Relaxed structures from a DFT study of an N vacancy near the interface of Al2SiO5 on GaN(0001)

They can include metastable forms and reference structures, such as a clean host or a free molecule. Learned potentials proposed many of the starting structures, and made any amorphous part.

A periodic cell (Al60Ga150H8N149O152Si30, charge -3), relaxed in HSE06:
549
Lattice="11.037 11.47 0 -11.92 11.47 0 0.5053 -0.5656 23.5528" pbc="T T T"
N 0.455 1.665 0.049
N 7.226 8.601 0.046
N -10.492 10.137 0.038
N -8.339 12.395 0.02
N 3.134 12.396 0.039
N 2.681 3.968 0.075
N -3.419 5.551 0.088
N -1.202 7.844 0.077
N -4.25 8.598 0.057
N 0.988 10.137 0.051
N -2.105 10.87 0.089
N 9.365 10.869 0.069
N 0.019 13.134 0.075
N 2.247 15.436 0.097
N -3.856 17.023 0.079
N -1.645 19.318 0.065
Ga 3.625 7.533 0.533
Ga -3.464 12.199 0.511
Ga 8.004 12.191 0.502
Ga -6.544 12.965 0.498
Ga 4.933 12.963 0.504
Ga 3.186 19.007 0.547
Ga -0.807 3.007 0.634
Ga 1.401 5.3 0.613
Ga -1.617 6.001 0.619
Ga -4.796 6.823 0.643
Ga -5.638 9.828 0.576
Ga 5.838 9.83 0.564
Ga -8.668 10.557 0.593
Ga 2.81 10.556 0.601
Ga -4.358 15.203 0.55
Ga 7.118 15.2 0.556
Ga -7.427 15.99 0.577
Ga 4.059 15.987 0.595
Ga 0.967 16.769 0.637
Ga -2.053 17.474 0.614
Ga -5.238 18.292 0.626
Ga 0.581 8.329 0.663
Ga -2.553 9.08 0.737
Ga -11.824 11.379 0.707
Ga -0.341 11.379 0.731
Ga -9.687 13.663 0.678
Ga 1.794 13.666 0.703
Ga -1.244 14.48 0.651
Ga 0.137 19.804 0.662
Ga -2.995 20.551 0.725
N -3.893 3.741 2.517
N -7.871 7.565 2.535
N 3.606 7.563 2.522
N -5.642 9.884 2.53
N 5.837 9.881 2.523
N -8.731 10.618 2.543
N -3.46 12.161 2.484
N 8.017 12.158 2.476
N -6.532 12.918 2.465
N 4.946 12.917 2.48
N -4.331 15.21 2.509
N -7.416 15.974 2.532
N -0.806 2.985 2.57
N 1.411 5.303 2.556
N -1.666 6.041 2.569
N -4.769 6.814 2.592
N 0.551 8.336 2.588
N -2.545 9.103 2.646
N 2.748 10.619 2.557
N -0.357 11.38 2.642
N -9.641 13.666 2.591
N 1.842 13.665 2.621
N -1.241 14.453 2.592
N 4.06 15.972 2.56
N 0.977 16.767 2.584
N -2.103 17.51 2.566
N -5.208 18.281 2.575
N 0.112 19.803 2.586
N -2.984 20.569 2.633
N -0.801 22.844 2.613
Ga 0.51 1.7 3.227
Ga -2.576 2.469 3.177
Ga 2.74 4.006 3.173
Ga -0.345 4.766 3.211
Ga -3.445 5.527 3.191
Ga -6.546 6.295 3.189
Ga 4.935 6.288 3.174
Ga 1.875 7.061 3.23
Ga -1.216 7.817 3.239
Ga -4.338 8.599 3.223
Ga 7.147 8.592 3.209
Ga -7.411 9.347 3.191
Ga 4.071 9.337 3.18
Ga -10.484 10.12 3.237
Ga 0.994 10.116 3.244
Ga -2.143 10.902 3.239
Ga 9.343 10.898 3.228
Ga -5.22 11.662 3.181
Ga 6.266 11.656 3.175
Ga -8.288 12.398 3.19
Ga 3.195 12.396 3.204
Ga -3.022 13.94 3.183
Ga -6.1 14.7 3.162
Ga 5.383 14.701 3.172
Ga 2.3 15.472 3.206
Ga -0.787 16.24 3.22
Ga -3.885 16.996 3.184
Ga 1.435 18.537 3.241
Ga -1.655 19.288 3.235
Ga 0.075 13.175 3.258
N 0.509 1.692 5.145
N -2.565 2.467 5.124
N 2.739 4.013 5.103
N -0.344 4.759 5.144
N -3.443 5.53 5.141
N -6.544 6.3 5.14
N 4.94 6.296 5.12
N -7.418 9.361 5.141
N 4.065 9.353 5.136
N -5.218 11.659 5.129
N 6.271 11.654 5.128
N -8.305 12.408 5.122
N -3.007 13.933 5.13
N -6.097 14.704 5.104
N 5.383 14.704 5.124
N -3.881 16.995 5.132
N 1.86 7.069 5.164
N -1.224 7.833 5.177
N -4.34 8.605 5.166
N 7.149 8.595 5.152
N -10.501 10.124 5.168
N 0.977 10.126 5.183
N -2.132 10.898 5.176
N 9.354 10.891 5.161
N 3.183 12.404 5.154
N 0.087 13.169 5.196
N 2.295 15.462 5.156
N -0.784 16.23 5.158
N 1.423 18.535 5.176
N -1.661 19.299 5.17
Ga 0.093 -0.082 5.837
Ga 2.283 2.23 5.76
Ga -0.79 2.972 5.795
Ga -3.885 3.738 5.773
Ga 4.498 4.508 5.775
Ga 1.428 5.269 5.792
Ga -1.665 6.032 5.778
Ga -4.78 6.81 5.781
Ga 6.699 6.799 5.772
Ga -7.846 7.588 5.816
Ga 3.635 7.565 5.797
Ga 0.548 8.34 5.827
Ga -2.571 9.105 5.806
Ga 8.92 9.103 5.801
Ga -5.672 9.883 5.817
Ga 5.824 9.867 5.792
Ga -8.739 10.64 5.842
Ga 2.749 10.618 5.818
Ga -0.363 11.384 5.834
Ga -3.466 12.165 5.813
Ga 8.039 12.162 5.799
Ga -6.56 12.935 5.796
Ga 4.947 12.927 5.784
Ga 1.861 13.682 5.815
Ga -1.248 14.449 5.795
Ga -4.341 15.207 5.772
Ga 4.062 15.987 5.779
Ga 0.982 16.748 5.801
Ga -2.113 17.509 5.78
Ga 0.108 19.821 5.832
N 2.231 2.274 7.646
N -0.792 2.978 7.727
N -3.886 3.737 7.717
N 4.5 4.516 7.704
N 1.422 5.292 7.716
N -1.658 6.038 7.709
N -4.782 6.811 7.724
N 6.698 6.8 7.713
N 3.636 7.568 7.732
N -2.57 9.104 7.75
N 8.923 9.095 7.744
N 5.819 9.872 7.738
N 8.048 12.16 7.739
N 4.936 12.936 7.725
N -6.581 12.952 7.714
N -1.234 14.445 7.738
N -4.323 15.206 7.709
N 4.057 15.988 7.724
N 0.989 16.742 7.741
N -2.097 17.503 7.712
N 0.083 -0.095 7.774
N -7.844 7.585 7.755
N 0.554 8.362 7.769
N -5.678 9.891 7.763
N -8.756 10.638 7.772
N 2.742 10.618 7.772
N -0.373 11.381 7.79
N -3.457 12.163 7.755
N 1.857 13.674 7.777
N 0.116 19.815 7.764
Ga -3.433 5.539 8.307
Ga -1.224 7.824 8.348
Ga 6.277 11.667 8.349
Ga -3.88 17 8.311
Ga 0.558 1.702 8.435
Ga -2.532 2.477 8.38
Ga 2.735 3.983 8.417
Ga -0.32 4.752 8.352
Ga -6.547 6.299 8.404
Ga 4.931 6.27 8.405
Ga 1.879 7.047 8.39
Ga -4.354 8.606 8.38
Ga 7.151 8.579 8.365
Ga 4.064 9.323 8.424
Ga -2.159 10.88 8.432
Ga 9.362 10.875 8.431
Ga -5.272 11.71 8.386
Ga 3.197 12.391 8.404
Ga 0.071 13.169 8.393
Ga -3.005 13.947 8.384
Ga -6.116 14.713 8.386
Ga 5.379 14.725 8.366
Ga 2.308 15.478 8.39
Ga -0.776 16.229 8.357
Ga 1.437 18.537 8.395
Ga -1.65 19.294 8.362
Ga -7.456 9.381 8.47
Ga -10.493 10.141 8.506
Ga 0.978 10.14 8.453
Ga -8.407 12.494 8.515
N -3.408 5.552 10.228
N -3.834 17.031 10.231
N 0.516 1.634 10.346
N -2.518 2.5 10.331
N 2.767 4.029 10.311
N -0.305 4.75 10.297
N 1.876 7.061 10.315
N -1.2 7.809 10.273
N -4.362 8.595 10.319
N 7.136 8.568 10.3
N 6.267 11.698 10.271
N -5.268 11.758 10.304
N -2.964 13.956 10.34
N 5.374 14.738 10.309
N -6.024 14.811 10.305
N -0.748 16.208 10.306
N 1.452 18.497 10.325
N -1.645 19.244 10.29
N -6.54 6.26 10.352
N 4.944 6.281 10.352
N -7.44 9.318 10.42
N 4.066 9.304 10.371
N 0.971 10.178 10.445
N 9.284 10.845 10.399
N -2.182 10.869 10.409
N 3.199 12.382 10.369
N 0.066 13.161 10.356
N 2.307 15.464 10.354
N 0.424 21.514 10.456
Ga -3.863 3.79 10.843
Ga -1.635 6.022 10.835
Ga -2.089 17.494 10.843
Ga -0.687 2.961 10.949
Ga 1.477 5.238 10.931
Ga -4.763 6.789 10.875
Ga 6.712 6.772 10.883
Ga 0.556 8.321 10.895
Ga -5.687 9.942 10.923
Ga 5.843 9.882 10.894
Ga 8.016 12.194 10.944
Ga 4.965 12.938 10.929
Ga -9.059 12.981 10.876
Ga 1.853 13.669 10.873
Ga -4.295 15.285 10.872
Ga 0.105 19.739 10.941
Ga 4.47 4.473 10.981
Ga -2.583 9.021 10.993
Ga 8.91 9.016 10.989
Ga -0.433 11.401 11.03
Ga 11.07 11.39 11.012
Ga -3.521 12.19 10.981
Ga -1.223 14.466 10.977
Ga 4.06 15.985 11.043
Ga 0.997 16.754 10.956
Ga -7.843 7.537 11.118
Ga 3.622 7.509 11.09
Ga 2.802 10.583 11.087
Ga -6.592 13.061 11.095
Ga -8.727 10.592 11.367
H -2.39 8.674 12.48
H -2.901 20.113 12.478
O 5.991 10.317 12.618
O -5.327 10.399 12.614
O 2.285 2.141 12.708
O -3.913 3.823 12.694
O -1.681 5.668 12.687
O -4.625 6.385 12.657
O 0.831 8.278 12.693
O 1.809 13.564 12.734
O -4.163 15.339 12.725
O -2.07 17.197 12.701
O -5.041 17.888 12.677
O 7.899 12.559 12.822
O 5.016 13.277 12.794
O 0.542 19.609 12.774
O -0.377 0.379 12.889
O -0.362 3.16 12.876
O 4.228 4.2 12.877
O 1.193 5.474 12.854
O 3.553 7.139 12.89
O 3.258 10.459 12.865
O -0.746 11.81 12.911
O -3.414 12.56 12.862
O -0.807 14.627 12.89
O 3.723 15.601 12.915
O 0.759 16.898 12.857
O 3.147 18.405 12.859
O -6.182 13.402 12.984
O -8.061 9.884 13.069
Al 0.707 1.787 13.426
Al -7.95 13.613 13.429
Al 6.672 13.728 13.404
Al -0.324 4.827 13.458
Al -3.273 5.405 13.484
Al 0.206 13.258 13.503
Al -4.569 13.792 13.495
Al -0.766 16.31 13.492
Al -3.66 16.959 13.503
Al 3.433 13.712 13.595
Al 2.242 6.545 13.813
Al 1.699 18.143 13.753
Al -2.313 11.593 13.883
Al 9.103 11.696 13.852
O -3.247 10.043 14.039
O 8.164 10.123 13.996
Si -4.942 10.059 14.096
Si 6.479 10.08 14.092
Al -5.123 7.015 14.245
Si 0.574 8.782 14.171
Si 0.152 20.301 14.189
Al 6.376 7.039 14.275
Si 4.357 4.686 14.414
Si -8.507 10.637 14.388
Si 2.856 10.797 14.366
Si 3.81 16.243 14.431
O -10.111 10.207 14.5
O 1.336 10.172 14.483
O -8.272 12.209 14.456
O -1.387 20.34 14.484
O -3.353 6.985 14.608
O -5.487 8.63 14.577
O 5.988 8.65 14.64
O -0.926 8.719 14.649
O 3.008 12.365 14.637
O -3.767 18.539 14.611
O 5.595 5.583 14.846
Al 8.862 8.665 14.822
O 5.098 17.067 14.832
O -2.705 4.454 14.863
Al -2.62 8.558 14.874
O -3.106 16.034 14.901
O 1.261 7.507 15.021
O 0.837 1.716 15.12
O 3.01 5.41 15.091
O 6.636 13.889 15.078
O -7.735 14.627 15.056
O 3.627 14.726 15.134
O 2.492 16.978 15.109
O 0.773 19.035 15.092
O -5.309 11.116 15.228
O 6.053 11.187 15.159
O 0.373 13.232 15.181
O -4.409 13.782 15.187
O -0.301 5.287 15.257
O -0.685 16.789 15.255
O 9.263 12.271 15.441
O -2.015 12.039 15.507
O 3.563 10.295 15.828
O -7.854 10.248 15.916
Si -1.721 4.775 16.022
Si -2.093 16.308 16.047
Al 0.156 6.781 16.357
O 8.637 9.264 16.398
Al -0.31 18.295 16.414
O -2.907 9.116 16.455
Al 1.175 0.963 16.561
Al 5.169 11.106 16.628
Al 0.606 12.301 16.55
Al -8.026 13.811 16.638
Si -5.051 13.855 16.601
Si 6.223 13.918 16.576
Al -6.247 11.029 16.657
Al 3.174 13.886 16.737
O -6.432 12.942 16.793
O 4.86 12.998 16.842
O -1.397 3.399 16.886
Al 2.761 4.975 16.927
O 0.77 10.592 16.902
O -1.756 14.98 16.916
O 1.672 3.555 17.023
O -1.83 6.101 16.969
O -10.624 10.711 16.959
Al -2.406 12.535 17.049
Al 9.055 12.863 16.985
O 1.321 14.989 17.007
Al 2.319 16.527 16.959
O -2.174 17.683 16.953
O -9.082 12.521 17.209
O -5.232 15.297 17.238
O 6.155 15.363 17.237
O 2.237 12.461 17.29
O 1.504 6.195 17.364
O -0.272 8.129 17.392
Al -8.768 10.689 17.406
Al 2.664 10.653 17.369
O 1.016 17.678 17.434
O -0.695 19.717 17.36
O 7.336 13.098 17.528
O 4.058 3.842 17.648
O -4.029 13.012 17.621
O 3.926 6.592 17.686
Al -0.215 14.727 17.737
O 3.558 15.369 17.742
O 3.439 18.099 17.714
Al 0.178 3.284 17.765
O -4.796 6.779 17.763
O 6.746 6.761 17.76
Si 8.164 9.726 17.809
O -4.921 10.076 17.823
O 6.548 10.143 17.758
O -0.149 1.431 17.884
Si -3.331 9.593 17.873
O -0.65 12.831 17.892
Si 0.432 9.403 17.966
Si 0.002 20.972 17.977
Al -3.072 6.685 18.224
O 2.065 9.047 18.16
O -9.417 9.099 18.22
O 4.22 10.805 18.198
O -7.219 10.851 18.25
O 8.936 11.218 18.214
Al -3.445 18.236 18.219
O -2.496 11.063 18.255
Al 2.445 7.308 18.413
Si 5.341 6.88 18.519
Al 1.962 18.822 18.456
Si -6.181 6.897 18.552
Al -6.336 15.529 18.562
Al 5.101 15.551 18.6
O 8.469 8.473 18.801
O -3.022 8.367 18.878
O -0.195 4.121 19.244
Al 5.449 10.05 19.197
O -0.181 10.153 19.226
Al 10.318 11.658 19.227
O -0.672 21.701 19.215
O -2.7 5.29 19.3
O -6.525 8.303 19.312
O 4.989 8.292 19.26
Al -6.03 10.057 19.253
Al -1.123 11.566 19.288
O -0.556 15.524 19.26
O -3.026 16.807 19.26
Al -4.367 13.199 19.448
Al 7.081 13.195 19.384
O -2.331 2.538 19.476
O 5.381 5.554 19.533
O -2.759 14.036 19.544
O -5.729 14.269 19.638
O 5.741 14.284 19.647
O 4.914 17.047 19.568
Si -1.762 4.087 19.704
Si -2.136 15.572 19.691
O 2.066 6.957 20.018
O -4.786 11.538 20.003
O 6.646 11.545 19.971
O 1.627 18.443 20.061
O -0.801 0.912 20.896
O -1.23 12.359 20.911
O -6.118 10.019 21.101
O 5.336 10.013 21.064
O 1.407 2.568 21.298
O -1.403 3.818 21.327
O 2.31 4.727 21.292
O -2.092 7.278 21.33
O 6.345 7.483 21.347
O 8.016 9.838 21.348
O -10.178 11.102 21.308
O 1.295 11.095 21.321
O 7.199 13.437 21.35
O 0.98 14.03 21.327
O -1.809 15.32 21.332
O 1.88 16.194 21.312
O -2.53 18.782 21.307
O -5.133 7.48 21.363
O 2.909 9.028 21.369
O -8.55 9.057 21.37
O -3.435 9.824 21.366
O -4.275 13.449 21.371
O -7.325 14.099 21.41
O 4.154 14.076 21.424
Al -2.065 2.132 21.542
Al 0.441 4.234 21.547
Al -5.831 5.867 21.527
Al 5.651 5.866 21.505
O 0.301 6.04 21.475
Si 2.393 6.358 21.474
O 4.036 6.674 21.483
Al -6.878 8.43 21.538
Al 4.595 8.429 21.531
O 0.219 8.65 21.476
Si -4.709 10.783 21.505
Si 6.737 10.79 21.476
Al -2.49 13.635 21.531
Si -5.695 14.406 21.528
Si 5.783 14.397 21.522
O -5.234 15.946 21.495
O 6.231 15.941 21.511
O -0.14 17.509 21.483
Si 1.956 17.825 21.505
O 3.594 18.148 21.518
O -0.21 20.122 21.456
Al 0.019 15.703 21.557
Al -3.555 8.11 21.714
Al 7.919 8.126 21.707
Al 0.821 0.993 21.752
Al 3.034 3.213 21.788
Si -9.961 9.596 21.822
Si 1.51 9.588 21.833
Al 0.388 12.461 21.78
Al 2.601 14.678 21.81
Si -0.608 7.314 21.88
Si -1.045 18.793 21.867
H -2.953 4.998 22.624
H -1.599 10.224 22.626
H 9.867 10.225 22.605
H -7.883 11.826 22.555
H 3.588 11.836 22.574
H -3.385 16.467 22.614
N 6.72 11.123 23.248
N -4.739 11.125 23.263
N -2.03 1.925 23.431
N 2.306 6.527 23.355
N -2.459 13.403 23.427
N -5.62 14.164 23.417
N 5.86 14.159 23.425
N 1.864 17.994 23.376
N 0.198 4.172 23.496
N -6.016 5.715 23.542
N 5.462 5.718 23.519
N -6.855 8.738 23.498
N 4.619 8.739 23.491
N -0.231 15.643 23.513
